First-principles data

PBEsol (partly with r2SCAN force constants) + T-matrix and Boltzmann transport run on alpha-Ga2O3 [R-3c], As on O's site, charge +5, As relaxed off the site, like an interstitial beside a vacancy, no free-carrier scattering, averaged over directions (remark: the same calculation in r2SCAN missed its lab check on dopants that give free carriers; the defect's scattering is probably a little low) finished: critical defect density n_c for a 10% loss of lattice thermal conductivity (LTC) at room temperature = 9e+18 cm^-3, critical defect density n_c for a 50% loss of lattice thermal conductivity (LTC) at room temperature = 1.3e+20 cm^-3
HSE06 (partly with r2SCAN force constants) + T-matrix and Boltzmann transport run on 4H-silicon carbide [P6_3mc], nitrogen interstitial defect (N_i), 4H phase, defects with charge -1, ignoring phonon scattering by free carriers, mean over crystal directions (remark: the same calculation in r2SCAN missed its lab check on dopants that give free carriers; the defect's scattering is probably a little low; from a small supercell, whose images affect the defect strongly) finished: critical defect density n_c for a 10% loss of lattice thermal conductivity (LTC) at room temperature = 2.3e+18 cm^-3, critical defect density n_c for a 50% loss of lattice thermal conductivity (LTC) at room temperature = 4.8e+19 cm^-3